First-principles data

When magnesium replacing silicon (Mg_Si) in Si2CN4 (space group Aea2) is calculated with DD-RSH-CAM, the minimum Mg–N interatomic distance in charge state +1 is 1.90 Å, the distance of the Mg atom from the lattice site, charge +1 is 0.38 Å, the minimum Mg–N interatomic distance in charge state 0 is 1.90 Å and the distance of the Mg atom from the lattice site, charge 0 is 0.36 Å.